Computed values

formula  space group  system  theory  remark  log₁₀ cv for 50% He trapping at 100 °C (cv in vacancies per host atom)  log₁₀ cv for 50% He trapping at 400 °C (cv in vacancies per host atom)  log₁₀ cv for 50% He trapping at 800 °C (cv in vacancies per host atom)
Ti2AlC  P6_3/mmc, no. 194  helium trapped by the carbon vacancy  RPBE on rescaled r²SCAN geometries  not checked against measurements  -1.8  -1.1  -0.8
Mo3Si (trimolybdenum silicide)  Pm-3n, no. 223  helium trapped by the silicon vacancy  RPBE on rescaled r²SCAN geometries  not checked against measurements  -45.2  -25.6  -16.4
TiSi2 (titanium disilicide)  Cmcm, no. 63  helium trapped by the titanium vacancy  PBEsol on rescaled r²SCAN geometries  not checked against measurements  -38.6  -21.8  -14.0
RhAl (rhodium aluminide)  Pm-3m, no. 221  helium trapped by the aluminum vacancy  r²SCAN+rVV10 on rescaled r²SCAN geometries  not checked against measurements  -52.5  -28.8  -17.8